With DFT-r2SCAN, we obtain for lead bismuth magnesium oxide (PbBi2MgO8) [Imm2, orthorhombic] a shear modulus G of 61 GPa and a tensile modulus of 159 GPa.
Calculations on strontium nickel nitride (SrNiN) [Pnma, orthorhombic] with DFT-PBEsol yield a shear modulus G of 34 GPa and a tensile modulus of 87 GPa.
Calculations on NaSc3Ti5V6N15 [C2, monoclinic] with DFT-r2SCAN yield a shear modulus G of 174 GPa and a tensile modulus of 420 GPa.
With DFT-r2SCAN, we obtain for CaBe4CN2 [R-3m, rhombohedral] a shear modulus G of 173 GPa and a tensile modulus of 393 GPa.